{"compound": "Ba3O14", "space_group": "C2/m", "method": "r2SCAN+rVV10", "volume [Å³/atom]": 16.7}
{"compound": "IrCuGe2", "space_group": "Pnnm", "method": "r2SCAN", "volume [Å³/atom]": 15.7}
{"compound": "magnesium nickel tantalum oxide (Mg5Ni3Ta4O18)", "space_group": "P3", "method": "r2SCAN+U", "volume [Å³/atom]": 10.7}
{"compound": "Ba4TiN4", "space_group": "P-1", "method": "r2SCANh", "volume [Å³/atom]": 21.1}
{"compound": "Bi3LaTeO8", "space_group": "Cm", "method": "r2SCAN", "volume [Å³/atom]": 17.5}
{"compound": "gold molybdenum oxide (Au2MoO4)", "space_group": "P4_2/mcm", "method": "r2SCAN", "volume [Å³/atom]": 16.1}
{"compound": "Y4ThN5", "space_group": "C2/m", "method": "r2SCAN", "volume [Å³/atom]": 15.2}
{"compound": "zinc beryllium telluride (Zn3BeTe4)", "space_group": "R3m", "method": "r2SCAN+rVV10", "volume [Å³/atom]": 26.7}
{"compound": "Rb2Si4O9", "space_group": "P-62m", "method": "r2SCAN+rVV10", "volume [Å³/atom]": 18.3}
{"compound": "MnIn23As7TeSe24", "space_group": "Cm", "method": "r2SCAN+rVV10", "volume [Å³/atom]": 29.3}
{"compound": "Zr-Pd compound ZrPd2", "space_group": "I4/mmm", "method": "r2SCAN", "volume [Å³/atom]": 17.2}
{"compound": "Pd4S", "space_group": "I4/mmm", "method": "r2SCAN", "volume [Å³/atom]": 15.9}